{"compound": "tetragonal Ca3Pt4Zn", "space_group": "I4/mmm", "method": "HSE12s", "density of states within about 0.2 eV of the Fermi level [states/eV per atom]": 0.264}